| crystal | symmetry | system | method | remark | isotropic principal value of the elastic dipole (positive if it expands the crystal) (charge 0) [eV] |
|---|---|---|---|---|---|
| zinc-blende ZnSe | F-43m, cubic | Ti replacing Zn (Ti_Zn), most stable configuration of each charge state | HSE06 | not checked against measurements | 3.4 |